RPBE//rev-vdW-DF2 gives N2 adsorbed on the (0001) face of ruthenium with an existing adlayer of 1.9 EtCp/nm² (1.59 nm² cell) (remark: the same calculation in rev-vdW-DF2 missed its lab check on clean surfaces; the clean surface's cell may differ in width) a ΔΔE_ads vs. clean surface (positive = weaker binding) of 0.14 eV.